Computed values

AgSnBi (I4mm), (110) surface, 11.9 Å film / r2SCAN / mean distance to the nearest neighbour 2.908 Å / distance between the film's outermost nuclei 9.734 Å / shortest distance between two atoms 2.813 Å
LaFe$_{2}$AlO$_{6}$(100) surface (Imm2, no. 44), 5.6 Å slab / r2SCAN / mean distance to the nearest neighbour 1.951 Å / distance between the film's outermost nuclei 4.506 Å / shortest distance between two atoms 1.809 Å
copper indium disulfide (CuInS$_{2}$) (Pna2$_{1}$, no. 33), (010)-oriented surface, 7.7 Å slab / HSE06 / mean distance to the nearest neighbour 2.319 Å / distance between the film's outermost nuclei 6.355 Å / shortest distance between two atoms 2.234 Å
Hf$_{5}$Zr$_{2}$N$_{2}$(010) surface (C2/m, no. 12), 6.6 Å slab / r2SCAN / mean distance to the nearest neighbour 2.208 Å / distance between the film's outermost nuclei 4.803 Å / shortest distance between two atoms 2.083 Å
PbSbO$_{2}$I, (110)-oriented slab, roughly 11 angstroms thick, using the ordered phase's crystallographic axes, outermost iodine atoms replaced by chlorine / PBEsol / mean distance to the nearest neighbour 2.289 Å / height between the outermost atoms 11.10 Å / distance from a replaced site to the nearest atom of the rest of the film 2.687 Å
CeGa$_{2}$(11$\bar{2}$0) surface (P6/mmm, no. 191), 6.3 Å slab / PBEsol / mean distance to the nearest neighbour 2.716 Å / distance between the film's outermost nuclei 4.439 Å / shortest distance between two atoms 2.474 Å
PdAu$_{3}$Cu$_{2}$In$_{3}$(10$\bar{1}$0) surface (P$\bar{6}$2m, no. 189), 6.6 Å slab / r2SCAN / mean distance to the nearest neighbour 2.705 Å / distance between the film's outermost nuclei 4.858 Å / shortest distance between two atoms 2.659 Å
Zr2Ge, (100) film, about 8 Å thick, with Sn for the outermost Ge / PBEsol / mean distance to the nearest neighbour 2.811 Å / height between the outermost atoms 7.019 Å / distance from a replaced site to the nearest atom of the rest of the film 2.921 Å
HfNb$_{5}$C$_{4}$(100) surface (C2/m, no. 12), 19.9 Å slab / r2SCAN / mean distance to the nearest neighbour 2.178 Å / distance between the film's outermost nuclei 18.06 Å / shortest distance between two atoms 2.100 Å
Ca$_{3}$Pd$_{2}$As$_{4}$(001) surface (C2/m, no. 12), 16.1 Å slab / r2SCAN / mean distance to the nearest neighbour 2.630 Å / distance between the film's outermost nuclei 14.23 Å / shortest distance between two atoms 2.383 Å
Mn$_{2}$GaGe(110) surface (I4mm, no. 107), 7.7 Å slab / r2SCAN / mean distance to the nearest neighbour 2.527 Å / distance between the film's outermost nuclei 6.673 Å / shortest distance between two atoms 2.465 Å
Zr$_{2}$O(110) surface (Pnnm, no. 58), 11.4 Å slab / r2SCAN / mean distance to the nearest neighbour 2.256 Å / distance between the film's outermost nuclei 10.55 Å / shortest distance between two atoms 2.197 Å
BaAu$_{2}$InSn, (100)-oriented slab, around 9 angstroms thick, outermost gold swapped out for platinum / PBEsol / mean distance to the nearest neighbour 2.809 Å / height between the outermost atoms 7.260 Å / distance from a replaced site to the nearest atom of the rest of the film 2.596 Å
La$_{2}$PtPd$_{2}$(100) surface (Immm, no. 71), 12.4 Å slab / r2SCAN / mean distance to the nearest neighbour 2.804 Å / distance between the film's outermost nuclei 10.37 Å / shortest distance between two atoms 2.635 Å
MoReS$_{4}$ (Cm, no. 8), two-dimensional structure, 2L / r2SCAN+D3(BJ) / mean distance to the nearest neighbour 2.371 Å / height between the outermost atoms 9.329 Å / mean spacing of the layers 6.120 Å
InGa$_{4}$NAs$_{4}$(010) surface (Cm, no. 8), 7.8 Å slab / r2SCAN / mean distance to the nearest neighbour 2.246 Å / distance between the film's outermost nuclei 6.849 Å / shortest distance between two atoms 1.875 Å
HfMoO$_{4}$(100) surface (Cmmm, no. 65), 10.0 Å slab / r2SCAN / mean distance to the nearest neighbour 1.980 Å / distance between the film's outermost nuclei 9.240 Å / shortest distance between two atoms 1.897 Å
RhAgTe$_{4}$(100) surface (P2/m, no. 10), 20.5 Å slab / r2SCAN / mean distance to the nearest neighbour 2.669 Å / distance between the film's outermost nuclei 19.08 Å / shortest distance between two atoms 2.605 Å
LaRuFeSi2 (I-4m2), (100) surface, 8.2 Å film / PBEsol / mean distance to the nearest neighbour 2.449 Å / distance between the film's outermost nuclei 6.271 Å / shortest distance between two atoms 2.290 Å
RhCo$_{8}$(100) surface (I4/mmm, no. 139), 14.9 Å slab / PBEsol / mean distance to the nearest neighbour 2.405 Å / distance between the film's outermost nuclei 13.47 Å / shortest distance between two atoms 2.318 Å
Zr$_{2}$RuPd(110) surface (P4/mmm, no. 123), 6.8 Å slab / r2SCAN / mean distance to the nearest neighbour 2.747 Å / distance between the film's outermost nuclei 4.711 Å / shortest distance between two atoms 2.651 Å
ordered GaP$_{0.5}$Sb$_{0.5}$(010) surface (C2/m, no. 12), 3.7 Å slab / PBEsol / mean distance to the nearest neighbour 2.422 Å / distance between the film's outermost nuclei 2.631 Å / shortest distance between two atoms 2.349 Å
La2NiS (Cmcm), (001) surface, 4.1 Å film / PBEsol / mean distance to the nearest neighbour 2.618 Å / distance between the film's outermost nuclei 2.562 Å / shortest distance between two atoms 2.382 Å
avogadrite (KBF4) (Pnma), (100) surface, 13.0 Å film / HSE06 / mean distance to the nearest neighbour 1.616 Å / distance between the film's outermost nuclei 11.92 Å / shortest distance between two atoms 1.383 Å